1. AuSiP (R3m): G0W0 from r²SCAN (with r²SCAN's spin-orbit coupling added) calculated smallest direct gap from G0W0 with spin-orbit coupling 1.47 eV, calculated minimum direct gap minus fundamental gap from G0W0 with spin-orbit coupling 0.10 eV
2. Ga2P4SnZn (I-42m, no. 121): HSE06 with spin-orbit coupling where it matters, at 300 K electron density-of-states effective mass (HSE06) 0.99 m_e
3. MgO4PtZn (Imma, no. 74): hybrid DFT (HSE06) calculated minimum direct energy gap 2.70 eV
4. (20-23)-oriented Fe3SiZr2 surface (P63/mmc, no. 194): DFT (r2SCAN) surface energy σ 2.43 J/m²